Calculated properties

Hf2ZrTiS8, sheet
functional: HSE06
remark: doubtful: it includes the strain energy of another functional's geometry
enthalpy of mixing from the two-dimensional end members Hf3TiS8 and Zr3TiS8 of the same structure type: 0.57 meV atom⁻¹